{"formula": "TaV₃N", "sg": "Pm-3m", "xc": "HISS+SOC", "density of states within about 0.2 eV of the Fermi level [states/eV per atom]": 0.561}
{"formula": "GaZnTiIn", "sg": "Pmmm", "xc": "r²SCAN+D3(BJ)-ATM", "density of states within about 0.2 eV of the Fermi level [states/eV per atom]": 0.282, "mean Fermi velocity [10⁵ m/s]": 6.826}
{"formula": "AlIr₂MnY", "sg": "I-4m2", "xc": "r²SCAN+rVV10", "remark": "not the ground state", "density of states within about 0.2 eV of the Fermi level [states/eV per atom]": 0.518, "spin polarisation near the Fermi level [%]": -11.02, "largest spin moment on one atom [μB]": 3.668}
{"formula": "FeTa₅", "sg": "P4/mmm", "case": "+1.2% equibiaxial strain in (100)", "xc": "DFT-r2SCAN", "density of states within about 0.2 eV of the Fermi level [states/eV per atom]": 0.862, "spin polarisation near the Fermi level [%]": 5.83, "largest spin moment on one atom [μB]": 1.739, "energy relative to the unstrained cell [meV/atom]": 4.110, "mean in-plane stress, positive in tension [GPa]": 3.118}
{"formula": "ZnCuHf₄", "sg": "P4/mmm", "xc": "DFT-HSE06", "density of states within about 0.2 eV of the Fermi level [states/eV per atom]": 0.428, "shear modulus (Hill average) [GPa]": 70.26, "Young's modulus (Hill average) [GPa]": 175.2, "elastic constant C11 [GPa]": 209.8, "elastic constant C12 [GPa]": 50.41, "elastic constant C13 [GPa]": 88.57}
{"formula": "Al₂Cu", "sg": "Cmcm", "case": "with the lattice vectors of RhAl₂", "xc": "DFT-r2SCAN", "density of states within about 0.2 eV of the Fermi level [states/eV per atom]": 0.359, "Drude plasma energy (mean over directions) [eV]": 9.792, "resistivity times mean free path, ρλ (mean over directions) [10⁻¹⁶ Ω m²]": 6.426}
{"formula": "CuSrSi", "sg": "P6₃/mmc", "xc": "LDA+SOC", "remark": "doubtful: the average over energy may be far from the value at the Fermi level itself, and can even change the other way", "density of states within about 0.2 eV of the Fermi level [states/eV per atom]": 0.693}
{"formula": "PtSeTe", "sg": "C2/m", "xc": "vdW-DF3-opt1", "density of states within about 0.2 eV of the Fermi level [states/eV per atom]": 0.382}